Within transition-state theory on optB88-vdW//r2SCAN+rVV10, the reaction O-H* + APTES → O-Si(OEt)2(C3H8N)* + EtOH (APTES = (3-aminopropyl)triethoxysilane) on amorphous SiO2 with 4.1 OH per 100 Å² of surface (1.45 nm² cell, gas at 10 Pa) (remark: r2SCAN+rVV10 missed its lab check on sticking probabilities; a lower path may exist; one patch of a glass that a learned potential made; the slab has a lower form; with estimated vibrations) is found to have an Arrhenius activation energy at 250 °C, relative to the adsorbed state of 1.25 eV, a log10 of the rate constant from the adsorbed state in s⁻¹ at 250 °C of 0.8, a log10(k_rev/s⁻¹) at 250 °C of 6.4 and a log10 of the fraction of impinging molecules that react at 250 °C of -2.2.

Within PBE0-D3(BJ)/SMD//B3LYP-D4, the aqueous cleavage of the Si-O bond of SiF3-OB(OH)3⁻ (a cluster model of borosilicate glass) by acid hydrolysis with H3O⁺ (3 further explicit waters, etchant at 1 mol/L, associative path) (remark: this method missed its lab check) is found to have a Gibbs free energy of the third intermediate (adduct) relative to the separated reactants at 25 °C of 1.5 kJ/mol, a ΔG_TS4 relative to the sum of the isolated reactants (Si-O scission, T = 25 °C) of 12.9 kJ/mol and a ΔGPC relative to isolated reactants (T = 25 °C) of -0.7 kJ/mol.